DFT results

Calculations on gaseous In(NHMe)3 (name: tris(methylamido)indium) with r²SCAN-D4//ωB97X-D3(BJ) (remark: not checked against measurements) yield a vertical IP of 7.30 eV, an adiabatic ionisation energy of 7.25 eV, an adiabatic EA of 0.76 eV and a vertical detachment energy of the anion of 1.19 eV.
With PBE0-D3(BJ)//ωB97X-D3(BJ), we obtain for gaseous CNMe (name: methyl isocyanide) a vertical IP of 11.24 eV and an adiabatic ionisation energy of 11.18 eV.
With r²SCAN-D4//ωB97X-D3(BJ), we obtain for gaseous ZrCp2Me (name: bis(cyclopentadienyl)(methyl)zirconium) (remark: not checked against measurements) a vertical IP of 5.77 eV and an adiabatic ionisation energy of 5.75 eV.
Calculations on gaseous InOF (name: fluorooxoindium) with r²SCAN-D4//ωB97X-D3(BJ) (remark: not checked against measurements) yield a vertical IP of 9.98 eV, an adiabatic ionisation energy of 9.76 eV, an E(neutral) − E(anion) with both at the neutral equilibrium geometry of 1.14 eV, an adiabatic EA of 2.09 eV and a vertical detachment energy of the anion of 2.99 eV.
Calculations on gaseous Hf(OtBu)3 (name: tris(tert-butoxo)hafnium) with ωB97M-V//ωB97X-D3(BJ) (remark: not checked against measurements) yield a vertical IP of 5.91 eV, an adiabatic ionisation energy of 5.59 eV, an E(neutral) − E(anion) with both at the neutral equilibrium geometry of 0.30 eV, an adiabatic EA of 0.38 eV and a vertical detachment energy of the anion of 0.44 eV.
With B2GP-PLYP-D3(BJ)//ωB97X-D3(BJ), we obtain for gaseous MnOF2 (name: difluorooxomanganese) (remark: not checked against measurements; spin-contaminated) a vertical IP of 11.26 eV, an adiabatic ionisation energy of 11.07 eV, an adiabatic EA of 3.33 eV and a vertical detachment energy of the anion of 3.97 eV.
With CCSD(T)//ωB97X-D3(BJ), we obtain for gaseous Sn(OMe)3 (name: trimethoxotin) (remark: not checked against measurements) a vertical IP of 8.34 eV, an adiabatic ionisation energy of 7.52 eV, an E(neutral) − E(anion) with both at the neutral equilibrium geometry of 2.36 eV, an adiabatic EA of 3.15 eV and a vertical detachment energy of the anion of 3.79 eV.
With r²SCAN-D4//ωB97X-D3(BJ), we obtain for gaseous WO2Me2 (name: dimethyldioxotungsten) (remark: not checked against measurements) a vertical IP of 10.62 eV, an adiabatic ionisation energy of 10.20 eV, an E(neutral) − E(anion) with both at the neutral equilibrium geometry of 0.54 eV, an adiabatic EA of 1.03 eV and a vertical detachment energy of the anion of 1.71 eV.